First-principles data

Calculations on gold on the cadmium site in cubic CsCdBr₃ (25% Au) with WC (remark: doubtful: the moment doesn't fit the electron count, so bands are partly filled on this k-mesh) yield a net magnetic moment of the simulation cell (spin only) of 0.785 μ_B and a maximum atom-resolved spin moment of 0.248 μ_B.